Relaxed structures from a DFT study of Al(CH3O)I2 adsorbed on Al-terminated D023-ZrAl3(110)

They can include metastable forms and reference structures, such as a clean host or a free molecule. Learned potentials proposed many of the starting structures, and made any amorphous part.

A slab (Al67CH3I2OZr18), relaxed in rev-vdW-DF2 with the first 48 atoms held:
92
Lattice="12.1265 0 0 -0.2084 12.1247 0 0 0 25" pbc="T T F"
Al 6.063 0 6
Al 0.993 1.01 6
Al 8.05 2.021 6
Al 2.979 3.031 6
Al 10.036 4.042 6
Al 4.966 5.052 6
Al -0.104 6.062 6
Al 6.952 7.073 6
Al 1.882 8.083 6
Al 8.938 9.094 6
Al 3.869 10.104 6
Al 10.925 11.114 6
Al 3.529 0.505 7.417
Zr 10.662 1.439 7.417
Zr 5.437 2.602 7.417
Al 0.444 3.537 7.417
Al 7.502 4.546 7.417
Zr 2.508 5.481 7.417
Zr 9.41 6.644 7.417
Al 4.416 7.579 7.417
Al 11.474 8.588 7.417
Zr 6.481 9.523 7.417
Zr 1.256 10.685 7.417
Al 8.389 11.62 7.417
Al 6.063 0 8.834
Al 0.993 1.01 8.834
Al 8.05 2.021 8.834
Al 2.979 3.031 8.834
Al 10.036 4.042 8.834
Al 4.966 5.052 8.834
Al -0.104 6.062 8.834
Al 6.952 7.073 8.834
Al 1.882 8.083 8.834
Al 8.938 9.094 8.834
Al 3.869 10.104 8.834
Al 10.925 11.114 8.834
Zr 3.451 0.581 10.25
Al 10.584 1.516 10.25
Al 5.515 2.525 10.25
Zr 0.522 3.46 10.25
Zr 7.423 4.623 10.25
Al 2.43 5.558 10.25
Al 9.488 6.567 10.25
Zr 4.495 7.502 10.25
Zr 11.396 8.665 10.25
Al 6.403 9.599 10.25
Al 1.334 10.608 10.25
Zr 8.467 11.543 10.25
Al 6.062 -0.001 11.617
Al 8.048 2.021 11.569
Al 10.038 4.047 11.582
Al 12.02 6.059 11.586
Al 1.89 8.078 11.572
Al 3.869 10.111 11.583
Al 1.015 1.025 11.723
Al 2.969 3.01 11.725
Al 4.977 5.062 11.717
Al 6.935 7.059 11.716
Al 8.947 9.109 11.704
Al 10.926 11.112 11.696
Zr 10.662 1.459 13.041
Zr 2.492 5.475 13.042
Zr 1.272 10.665 13.049
Zr 5.455 2.598 13.054
Zr 9.398 6.657 13.059
Zr 6.461 9.533 13.065
Al 4.455 7.505 13.34
Al 3.515 0.52 13.437
Al 0.512 3.469 13.426
Al 7.436 4.618 13.393
Al 11.395 8.665 13.44
Al 8.455 11.566 13.365
Al 8.078 2.079 14.202
Al 10.041 4.065 14.235
Al 12.012 6.062 14.239
Al 1.858 8.054 14.218
Al 3.831 10.021 14.3
Al 6.119 0.099 14.37
Al 1.023 1.012 14.543
Al 2.982 3.004 14.546
Al 4.968 5.07 14.54
Al 6.939 7.054 14.532
Al 10.938 11.143 14.488
Al 8.93 9.068 14.623
Al 6.349 9.887 15.856
O 6.194 11.71 16.152
H 6.252 1.436 17.073
I 4.196 9.201 17.255
C 6.359 0.377 17.353
I 8.53 9.384 17.428
H 7.292 0.234 17.917
H 5.5 0.068 17.966

A slab (Al67CH3I2OZr18), relaxed in rev-vdW-DF2 with the first 48 atoms held:
92
Lattice="12.1265 0 0 -0.2084 12.1247 0 0 0 25" pbc="T T F"
Al 6.063 0 6
Al 0.993 1.01 6
Al 8.05 2.021 6
Al 2.979 3.031 6
Al 10.036 4.042 6
Al 4.966 5.052 6
Al -0.104 6.062 6
Al 6.952 7.073 6
Al 1.882 8.083 6
Al 8.938 9.094 6
Al 3.869 10.104 6
Al 10.925 11.114 6
Al 3.529 0.505 7.417
Zr 10.662 1.439 7.417
Zr 5.437 2.602 7.417
Al 0.444 3.537 7.417
Al 7.502 4.546 7.417
Zr 2.508 5.481 7.417
Zr 9.41 6.644 7.417
Al 4.416 7.579 7.417
Al 11.474 8.588 7.417
Zr 6.481 9.523 7.417
Zr 1.256 10.685 7.417
Al 8.389 11.62 7.417
Al 6.063 0 8.834
Al 0.993 1.01 8.834
Al 8.05 2.021 8.834
Al 2.979 3.031 8.834
Al 10.036 4.042 8.834
Al 4.966 5.052 8.834
Al -0.104 6.062 8.834
Al 6.952 7.073 8.834
Al 1.882 8.083 8.834
Al 8.938 9.094 8.834
Al 3.869 10.104 8.834
Al 10.925 11.114 8.834
Zr 3.451 0.581 10.25
Al 10.584 1.516 10.25
Al 5.515 2.525 10.25
Zr 0.522 3.46 10.25
Zr 7.423 4.623 10.25
Al 2.43 5.558 10.25
Al 9.488 6.567 10.25
Zr 4.495 7.502 10.25
Zr 11.396 8.665 10.25
Al 6.403 9.599 10.25
Al 1.334 10.608 10.25
Zr 8.467 11.543 10.25
Al 8.05 2.027 11.583
Al 10.034 4.041 11.618
Al 12.02 6.063 11.569
Al 1.884 8.088 11.582
Al 3.866 10.101 11.586
Al 5.863 12.119 11.572
Al 1.001 1.026 11.705
Al 2.98 3.029 11.696
Al 4.988 5.066 11.723
Al 6.942 7.052 11.725
Al 8.95 9.104 11.717
Al 10.907 11.101 11.716
Zr 5.453 2.582 13.05
Zr 2.508 5.501 13.041
Zr 6.465 9.517 13.042
Zr 10.642 1.449 13.065
Zr 9.428 6.64 13.055
Zr 1.245 10.698 13.059
Al 8.428 11.547 13.34
Al 3.449 0.582 13.44
Al 0.509 3.483 13.366
Al 7.487 4.561 13.437
Al 4.485 7.51 13.426
Al 11.409 8.659 13.393
Al -0.076 6.12 14.202
Al 1.888 8.106 14.235
Al 3.858 10.103 14.239
Al 5.83 12.096 14.218
Al 8.012 1.938 14.299
Al 10.092 4.14 14.371
Al 2.992 3.059 14.488
Al 4.995 5.053 14.543
Al 6.955 7.045 14.546
Al 8.94 9.111 14.54
Al 10.912 11.095 14.531
Al 0.984 0.984 14.623
Al 10.53 1.803 15.857
O 10.38 3.628 16.152
H 10.286 5.48 17.076
I 8.374 1.122 17.255
I 0.582 1.292 17.428
C 10.326 4.417 17.355
H 9.427 4.15 17.931
H 11.226 4.223 17.955

A slab (Al67CH3I2OZr18), relaxed in rev-vdW-DF2 with the first 48 atoms held:
92
Lattice="12.1265 0 0 -0.2084 12.1247 0 0 0 25" pbc="T T F"
Al 6.063 0 6
Al 0.993 1.01 6
Al 8.05 2.021 6
Al 2.979 3.031 6
Al 10.036 4.042 6
Al 4.966 5.052 6
Al -0.104 6.062 6
Al 6.952 7.073 6
Al 1.882 8.083 6
Al 8.938 9.094 6
Al 3.869 10.104 6
Al 10.925 11.114 6
Al 3.529 0.505 7.417
Zr 10.662 1.439 7.417
Zr 5.437 2.602 7.417
Al 0.444 3.537 7.417
Al 7.502 4.546 7.417
Zr 2.508 5.481 7.417
Zr 9.41 6.644 7.417
Al 4.416 7.579 7.417
Al 11.474 8.588 7.417
Zr 6.481 9.523 7.417
Zr 1.256 10.685 7.417
Al 8.389 11.62 7.417
Al 6.063 0 8.834
Al 0.993 1.01 8.834
Al 8.05 2.021 8.834
Al 2.979 3.031 8.834
Al 10.036 4.042 8.834
Al 4.966 5.052 8.834
Al -0.104 6.062 8.834
Al 6.952 7.073 8.834
Al 1.882 8.083 8.834
Al 8.938 9.094 8.834
Al 3.869 10.104 8.834
Al 10.925 11.114 8.834
Zr 3.451 0.581 10.25
Al 10.584 1.516 10.25
Al 5.515 2.525 10.25
Zr 0.522 3.46 10.25
Zr 7.423 4.623 10.25
Al 2.43 5.558 10.25
Al 9.488 6.567 10.25
Zr 4.495 7.502 10.25
Zr 11.396 8.665 10.25
Al 6.403 9.599 10.25
Al 1.334 10.608 10.25
Zr 8.467 11.543 10.25
Al 6.07 -0.001 11.589
Al 8.051 2.029 11.567
Al 10.028 4.04 11.597
Al -0.105 6.06 11.582
Al 1.886 8.088 11.586
Al 3.866 10.103 11.587
Al 1.008 1.029 11.72
Al 2.984 3.033 11.695
Al 4.987 5.071 11.724
Al 6.936 7.049 11.724
Al 8.936 9.087 11.683
Al 10.917 11.103 11.698
Zr 5.463 2.591 13.044
Zr 2.505 5.504 13.041
Zr 9.426 6.625 13.045
Zr 6.458 9.521 13.037
Zr 10.647 1.443 13.069
Zr 1.252 10.692 13.07
Al 8.457 11.521 13.338
Al 3.473 0.576 13.444
Al 0.516 3.475 13.372
Al 7.474 4.58 13.421
Al 4.481 7.515 13.415
Al 11.401 8.652 13.42
Al 8.035 1.972 14.211
Al -0.093 6.075 14.228
Al 1.879 8.096 14.24
Al 3.86 10.104 14.242
Al 5.856 12.11 14.241
Al 10.055 4.068 14.33
Al 3.013 3.068 14.47
Al 4.995 5.064 14.543
Al 6.945 7.045 14.545
Al 8.906 9.069 14.465
Al 1.05 1.003 14.626
Al 10.927 11.091 14.559
Al 10.773 1.535 15.877
O 0.44 1.496 16.345
I 9.885 3.612 17.281
I 9.972 11.392 17.299
H 2.165 1.805 17.451
C 1.132 1.455 17.603
H 1.142 0.427 17.996
H 0.622 2.12 18.314

A slab (Al67CH3I2OZr18), relaxed in rev-vdW-DF2 with the first 48 atoms held:
92
Lattice="12.1265 0 0 -0.2084 12.1247 0 0 0 25" pbc="T T F"
Al 6.063 0 6
Al 0.993 1.01 6
Al 8.05 2.021 6
Al 2.979 3.031 6
Al 10.036 4.042 6
Al 4.966 5.052 6
Al -0.104 6.062 6
Al 6.952 7.073 6
Al 1.882 8.083 6
Al 8.938 9.094 6
Al 3.869 10.104 6
Al 10.925 11.114 6
Al 3.529 0.505 7.417
Zr 10.662 1.439 7.417
Zr 5.437 2.602 7.417
Al 0.444 3.537 7.417
Al 7.502 4.546 7.417
Zr 2.508 5.481 7.417
Zr 9.41 6.644 7.417
Al 4.416 7.579 7.417
Al 11.474 8.588 7.417
Zr 6.481 9.523 7.417
Zr 1.256 10.685 7.417
Al 8.389 11.62 7.417
Al 6.063 0 8.834
Al 0.993 1.01 8.834
Al 8.05 2.021 8.834
Al 2.979 3.031 8.834
Al 10.036 4.042 8.834
Al 4.966 5.052 8.834
Al -0.104 6.062 8.834
Al 6.952 7.073 8.834
Al 1.882 8.083 8.834
Al 8.938 9.094 8.834
Al 3.869 10.104 8.834
Al 10.925 11.114 8.834
Zr 3.451 0.581 10.25
Al 10.584 1.516 10.25
Al 5.515 2.525 10.25
Zr 0.522 3.46 10.25
Zr 7.423 4.623 10.25
Al 2.43 5.558 10.25
Al 9.488 6.567 10.25
Zr 4.495 7.502 10.25
Zr 11.396 8.665 10.25
Al 6.403 9.599 10.25
Al 1.334 10.608 10.25
Zr 8.467 11.543 10.25
Al 8.049 2.028 11.589
Al 10.044 4.043 11.567
Al 12.02 6.054 11.597
Al 1.879 8.083 11.582
Al 3.873 10.108 11.586
Al 5.853 12.122 11.587
Al 1.012 1.032 11.724
Al 2.956 3.015 11.724
Al 4.96 5.05 11.683
Al 6.941 7.065 11.698
Al 8.957 9.108 11.72
Al 10.926 11.118 11.695
Zr 10.65 1.464 13.045
Zr 5.436 2.579 13.037
Zr 2.489 5.496 13.045
Zr 1.278 10.682 13.041
Zr 9.413 6.629 13.069
Zr 6.487 9.519 13.07
Al 7.401 4.612 13.338
Al 3.464 0.568 13.415
Al 0.478 3.51 13.421
Al 4.481 7.506 13.42
Al 11.411 8.659 13.371
Al 8.462 11.565 13.443
Al 8.034 2.021 14.241
Al 9.987 4.026 14.212
Al 1.894 8.094 14.228
Al 3.881 10.1 14.24
Al 5.855 12.115 14.242
Al -0.079 6.081 14.33
Al 1.004 1.039 14.543
Al 2.952 3.023 14.545
Al 4.942 5.018 14.464
Al 10.96 11.147 14.47
Al 6.928 7.073 14.559
Al 8.929 9.148 14.627
Al 9.502 6.754 15.877
O 9.432 8.547 16.345
I 11.596 5.906 17.281
I 7.247 6.12 17.299
H 9.679 10.28 17.454
C 9.371 9.233 17.605
H 8.346 9.2 18.005
H 10.062 8.749 18.311

A slab (Al67CH3I2OZr18), relaxed in rev-vdW-DF2 with the first 48 atoms held:
92
Lattice="12.1265 0 0 -0.2084 12.1247 0 0 0 25" pbc="T T F"
Al 6.063 0 6
Al 0.993 1.01 6
Al 8.05 2.021 6
Al 2.979 3.031 6
Al 10.036 4.042 6
Al 4.966 5.052 6
Al -0.104 6.062 6
Al 6.952 7.073 6
Al 1.882 8.083 6
Al 8.938 9.094 6
Al 3.869 10.104 6
Al 10.925 11.114 6
Al 3.529 0.505 7.417
Zr 10.662 1.439 7.417
Zr 5.437 2.602 7.417
Al 0.444 3.537 7.417
Al 7.502 4.546 7.417
Zr 2.508 5.481 7.417
Zr 9.41 6.644 7.417
Al 4.416 7.579 7.417
Al 11.474 8.588 7.417
Zr 6.481 9.523 7.417
Zr 1.256 10.685 7.417
Al 8.389 11.62 7.417
Al 6.063 0 8.834
Al 0.993 1.01 8.834
Al 8.05 2.021 8.834
Al 2.979 3.031 8.834
Al 10.036 4.042 8.834
Al 4.966 5.052 8.834
Al -0.104 6.062 8.834
Al 6.952 7.073 8.834
Al 1.882 8.083 8.834
Al 8.938 9.094 8.834
Al 3.869 10.104 8.834
Al 10.925 11.114 8.834
Zr 3.451 0.581 10.25
Al 10.584 1.516 10.25
Al 5.515 2.525 10.25
Zr 0.522 3.46 10.25
Zr 7.423 4.623 10.25
Al 2.43 5.558 10.25
Al 9.488 6.567 10.25
Zr 4.495 7.502 10.25
Zr 11.396 8.665 10.25
Al 6.403 9.599 10.25
Al 1.334 10.608 10.25
Zr 8.467 11.543 10.25
Al 6.065 0.005 11.582
Al 8.047 2.018 11.586
Al 10.044 4.036 11.572
Al -0.104 6.069 11.583
Al 1.881 8.082 11.617
Al 3.867 10.104 11.569
Al 1.005 1.02 11.717
Al 2.962 3.018 11.716
Al 4.974 5.068 11.705
Al 6.953 7.071 11.696
Al 8.96 9.108 11.723
Al 10.914 11.093 11.725
Zr 10.646 1.434 13.042
Zr 9.426 6.624 13.05
Zr 6.481 9.542 13.041
Zr 5.426 2.615 13.059
Zr 2.488 5.491 13.065
Zr 1.274 10.681 13.054
Al 0.483 3.464 13.34
Al 3.464 0.576 13.393
Al 7.422 4.624 13.44
Al 4.482 7.525 13.365
Al 11.46 8.603 13.437
Al 8.458 11.552 13.426
Al 6.069 0.024 14.235
Al 8.039 2.02 14.239
Al 10.011 4.013 14.218
Al 3.897 10.162 14.202
Al 11.985 5.979 14.299
Al 1.938 8.181 14.37
Al 0.995 1.028 14.54
Al 2.967 3.013 14.532
Al 6.965 7.101 14.488
Al 8.968 9.095 14.543
Al 10.928 11.087 14.546
Al 4.957 5.027 14.623
Al 2.377 5.845 15.857
O 2.225 7.67 16.152
H 2.108 9.521 17.076
I 0.222 5.16 17.254
I 4.555 5.339 17.43
C 2.162 8.458 17.355
H 1.267 8.18 17.931
H 3.065 8.275 17.954
